r2SCAN run on Si at Hf's lattice site in an m-HfO2(001) stack between TiN(111) electrodes, 2.4 Å off the electrode's outermost plane at interface 1, site: 6 O, 6.3×10¹³ per cm² (remark: one site in one model; the defect moves or rebonds away from this site; not checked against measurements) finished: energy of formation with respect to silicon and hexagonal close-packed hafnium, evaluated at the electrode Fermi level = 3.23 eV
r2SCAN run on Ti_Si in an amorphous HfO2/amorphous SiO2 stack between TiN(001) electrodes with 1.7 excess O per nm², 2.8 Å from the electrode's outer plane at interface 2 (with the amorphous SiO2), at a site bonded to 4 O, 8.6×10¹³ per cm² (remark: one site in one model; not checked against measurements) finished: formation energy at the electrode's Fermi level (against hcp Ti and Si) = -0.64 eV